DFT results

According to WC, a (10-10)-oriented surface of calcium rhodium indium germanide Ca₃RhIn₃Ge₂ (P-62m, hexagonal) (19.0 Å film) has a calculated energy band gap of 0.00 eV.
According to DFT-PBEsol, CuIr2Al4 (P4/mmm) has an average volume per atom of 14.8 Å3/atom.
At the SevenNet-0 (machine-learned potential) level, a (001)-oriented surface of lanthanum nickel sulfide La₂NiS (Cmcm, orthorhombic) (4.1 Å film) shows an E_surf of 0.77 J/m².
According to DFT-PBEsol, a neutral vacant tin site (site 2 of 4) in tin germanide Sn₅Ge₇ (P2, monoclinic) (24-atom cell, Sn-rich) has an E_f of 2.20 eV.
At the hybrid DFT (HSE06) level, the (100) surface of MnCo4Ni4 (I4/mmm) (3.7 Å film) shows a calculated energy band gap of 0.00 eV.
At the DFT-PBEsol level, the tin germanide SnGe₆ (P-1, triclinic) shows a unit-cell parameter a of 4.100 Å, a lattice constant b of 9.166 Å and a lattice parameter c of 10.06 Å.
At the hybrid DFT (HSE06) level, Ca2CuNiSi4 (Imm2) shows an average volume per atom of 17.9 Å3/atom.
According to AM05, a neutral vacant copper site (next to 8 Ag and 4 Cu) in intermetallic Ag₅Cu₃ (Cm, monoclinic) (32-atom cell, Cu-rich) (remark: doubtful: it includes the strain energy of another functional's geometry) has an E_f of 1.23 eV.
When CsAuBr3 (I4/mmm) is measured, the band gap is 1.6 eV. According to DFT (r2SCAN), mixed-valence perovskite CsAuBr₃ has a calculated direct band gap of 0.679 eV.
According to DFT (r2SCAN), Ga substituting for Ge (5-fold site) in CaZn4Ge3 (P4/mmm) (1 in 12) has an average DOS within approximately ±0.4 eV of the Fermi level of 0.170 states/eV per atom.
At the hybrid DFT (HSE06) level, the cesium rubidium iodide Cs₂RbI₃ (Immm, orthorhombic) shows a calculated direct band gap of 4.811 eV.
According to r2SCAN+rVV10, a sulfur dopant on a selenium site (4-fold site) in cobalt gallium selenide Co₄GaSe₈ (I-4m2, tetragonal) (1 in 16) has a ΔE_sub of -0.38 eV.